DFT results

bare WC(0001), ending in W, full inhibitor layer of (dimethylamino)trimethylsilane (bound by SiMe3(NMe2) → SiC4H12N* + CH3*), 0.88 nm² cell, 1.1 molecules per nm² by r²SCAN+rVV10 (remark: another form of the layer is likelier; sensitive to the site; this form may be reached only by further steps) → van der Waals surface coverage 0.60, diameter of the largest gap in the layer 4.0 Å, mean thickness of the molecular layer, from the surface to each molecule's top atom 4.3 Å
OH-terminated disordered RuO<sub>2</sub> layer on Ru(0001) at 3.8 OH/nm², modelling native ruthenium oxide, full inhibitor layer of butylphosphonic acid (bound by BuPO3H2 + OH* → PC4H10O3* + H2O), grafting density 3.8 molecules/nm², 1.57 nm² simulation cell by r²SCAN+rVV10 (remark: one patch of a glass that a learned potential made; sensitive to the site; some protons have moved) → van der Waals surface coverage 0.95, diameter of the largest gap in the layer 1.2 Å, mean thickness of the molecular layer, from the surface to each molecule's top atom 6.0 Å
clean Mo(110) surface, inhibitor layer of 1-hexene (bound by BuCHCH2 → BuCHCH2*), grafting density 0.7 molecules/nm², 1.54 nm² simulation cell by r²SCAN+rVV10 (remark: another form of the layer is likelier) → van der Waals surface coverage 0.25, diameter of the largest gap in the layer 8.4 Å, mean thickness of the molecular layer, from the surface to each molecule's top atom 5.0 Å
bare cubic TaN(100), distorted, inhibitor layer of butylphosphonic acid (bound by BuPO3H2 → PC4H10O3* + ½ H2), grafting density 0.6 molecules/nm², 1.54 nm² simulation cell by r²SCAN+rVV10 (remark: its electronic state is in doubt; r2SCAN+rVV10's magnetism here may be an artefact) → van der Waals surface coverage 0.26, diameter of the largest gap in the layer 9.2 Å, mean thickness of the molecular layer, from the surface to each molecule's top atom 4.2 Å
Ru(0001) surface covered by a quarter monolayer of oxygen on hcp sites in a (2×2) pattern, inhibitor layer of butanethiol (bound by BuSH → C4H9S* + ½ H2), grafting density 0.6 molecules/nm², 1.76 nm² simulation cell by r²SCAN+rVV10 → van der Waals surface coverage 0.19, diameter of the largest gap in the layer 9.9 Å, mean thickness of the molecular layer, from the surface to each molecule's top atom 3.6 Å
clean Ir(111) surface, inhibitor layer of butanethiol (bound by BuSH → C4H9S* + ½ H2), grafting density 0.6 molecules/nm², 1.59 nm² simulation cell by r²SCAN+rVV10 → van der Waals surface coverage 0.19, diameter of the largest gap in the layer 9.2 Å, mean thickness of the molecular layer, from the surface to each molecule's top atom 4.8 Å
Si0.5Ge0.5(100), with OH on each dimer's Si and H on its Ge, on alternate sides of the row, inhibitor layer of butanethiol (bound by BuSH → C4H9S* + H*, opening a bond of the surface), 1.22 nm² cell, 0.8 molecules per nm² by r²SCAN+rVV10 (remark: this layer may not form) → van der Waals surface coverage 0.30, diameter of the largest gap in the layer 7.9 Å, mean thickness of the molecular layer, from the surface to each molecule's top atom 3.8 Å
bare TiN(100), inhibitor layer of benzaldehyde (bound by benzaldehyde → benzaldehyde*), 1.78 nm² cell, 0.6 molecules per nm² by r²SCAN+rVV10 → van der Waals surface coverage 0.23, diameter of the largest gap in the layer 10.5 Å, mean thickness of the molecular layer, from the surface to each molecule's top atom 3.4 Å
hydroxylated monoclinic HfO2(-111), with 2.3 terminal OH and 2.3 bridging OH per nm², inhibitor layer of butanethiol (bound by BuSH + OH* → C4H9S* + H2O), 1.31 nm² cell, 0.8 molecules per nm² by r²SCAN+rVV10 → van der Waals surface coverage 0.25, diameter of the largest gap in the layer 8.1 Å, mean thickness of the molecular layer, from the surface to each molecule's top atom 3.0 Å